First-principles data

We ran PBE+D3(BJ) on a free-standing 2D crystal of ZrHf₂S₄Se₂ (space group C2/m, no. 12) (2 layers) and found that its ionisation energy is 5.88 eV. We ran DFT-PBE on a (001)-oriented Sn₂GeSi surface (space group C2/m, no. 12) (22.5 Å film, hydrogen-capped) and found that its ionisation energy is 4.31 eV.